{"compound": "β-ZrF4(100)", "system": "reaction Zr(acnac)3* + F* → Zr vacancy + ZrF(acnac)3(g) (acnac = 4-iminopent-2-en-2-olate) at a top Zr atom (originally bonded to 6 F), 1.54 nm² cell", "method": "ωB97M-V//r2SCAN+rVV10", "remark": "not checked against measurements; a state may be metastable; crowded by its periodic images", "energy required for desorption of the etch product [eV]": 3.59}